DFT results

According to r2SCAN on r2SCAN+rVV10 geometries, a surface Zr atom (bonded to 6 O, and to N of the adsorbate; 1.5 Å below the adsorbate-free surface's top heavy atom) beside the adsorbed product of the step O-Hf(NEtMe)3* + H2O → O-Hf(NEtMe)2(OH)* + HNEtMe (earlier: Hf(NEtMe)4 binds at O-H and loses NEtMe as HNEtMe) on hydroxylated monoclinic ZrO₂ (1̄11) facet with 4.5 μ-OH groups per nm² (surface concentration Γ = 0.75 nm⁻²) (remark: the product may have lower forms) has a Bader charge on Zr in the ground state of 2.64 e and a QTAIM charge of Zr in the presence of the core hole, including the hole's charge of 2.67 e.
According to r2SCAN, Zr diffusing by the vacancy mechanism in Nb₄N₃ (I4/mmm) (replacing niobium, with a niobium-site vacancy as its partner) has a QTAIM (Bader) net atomic charge of Zr at the saddle point of 1.53 e, a local magnetic moment on Zr in the transition state of 0 μ_B, a saddle-point relaxation volume of 1.2 Å3, a closest Zr-N contact in the saddle-point configuration of 2.17 Å and a closest Zr-Nb contact in the saddle-point configuration of 2.82 Å.
At the r2SCAN level, a Zr dopant on an Al site in niobium trialuminide (NbAl₃) (I4/mmm) (lowest-energy inequivalent site) shows a partial charge on zirconium from Bader analysis of 0.93 e, a magnetic moment on the Zr atom of 0 μ_B, an Ω_rel of 10.0 Å3, a d_min(Zr-Nb) of 2.83 Å and a d_min(Zr-Al) of 2.91 Å.
At the r2SCAN on r2SCAN+rVV10 geometries level, a Zr atom (in C6H18N3Zr; bonded to 3 N, and to Ge of the surface) of the adsorbed product of the step Ge-H* + Zr(NMe2)4 → Ge-Zr(NMe2)3* + HNMe2 on H-terminated Ge(100)-(2×1) (one H per dimer atom) (surface concentration Γ = 0.78 nm⁻²) (remark: the product may have lower forms) shows a Bader charge on Zr in the ground state of 2.17 e, a QTAIM charge of Zr in the presence of the core hole, including the hole's charge of 1.96 e and an increase in the adsorbate's Bader electron population with the core hole (an overestimate of the charge transfer) of 0.45.
At the r2SCAN level, Zr interstitial in a-NbN (largest interstitial voids as initial sites, relaxed, arithmetic mean over sites) (remark: a learned potential made the glass) shows a Bader partial charge of zirconium at the transition state of the lowest-activation-energy hop of 1.90 e, a Bader volume of Zr at the saddle point of the lowest-barrier hop of 12.7 Å3, a Zr magmom at the transition state of the easiest hop of 0 μ_B and a distance between Zr and the closest neighboring atom at the saddle point of the lowest-barrier jump of 2.11 Å.
At the r2SCAN level, Zr on Ir's site in IrSi (Pnma) shows a partial charge on zirconium from Bader analysis of 1.65 e, a magnetic moment on the Zr atom of 0 μ_B, an Ω_rel of 9.3 Å3, a d_min(Zr-Si) of 2.64 Å and a d_min(Zr-Ir) of 2.77 Å.
According to r2SCAN, B on Al's site next to Zr on Al's site in wurtzite AlN (P63mc) (charge +1, atom: Zr with 5 N at 2.03 to 2.86 Å, part of the defect) has a ground-state Bader charge of Zr of 2.26 e.
At the r2SCAN level, an extra Zr atom in amorphous WSi2 (relaxed from the largest voids, mean over sites) (remark: a learned potential made the glass) shows a net Bader charge on Zr in the relaxed resting position of 1.47 e, a QTAIM atomic volume of Zr at the equilibrium position of 13.5 Å3, a μ(Zr) at the equilibrium site of 0 μ_B and a first-neighbour distance of the Zr atom at its local energy minimum of 2.64 Å.